First-principles data

According to r2SCAN+rVV10//rev-vdW-DF2, the reaction Ru(Me-amd)2(CO)2* → Ru(CH3NC(CH3)NCH2)(Me-amd)(CO)2* + H* on Ru(0001) precovered with 7.5 O per nm² (1.59 nm² cell, Me-amd: N,N'-dimethylacetamidinate) (remark: the same calculation in rev-vdW-DF2 missed its lab check on clean surfaces' barriers; the clean surface was searched harder than the layer) has a difference in gas-referenced transition-state energy between the covered and clean surfaces (covered − clean) of 1.28 eV.
According to r2SCAN+rVV10//rev-vdW-DF2, the reaction SiH(CH3)3* → SiH(CH3)2* + CH3* on Ir(111) precovered with 2.5 Me-amd per nm² (1.61 nm² cell, Me-amd: N,N'-dimethylacetamidinate) (remark: the same calculation in rev-vdW-DF2 missed its lab check on clean surfaces' barriers; the clean surface's value is doubtful; the clean surface's cell may differ in width) has a difference in gas-referenced transition-state energy between the covered and clean surfaces (covered − clean) of 0.79 eV.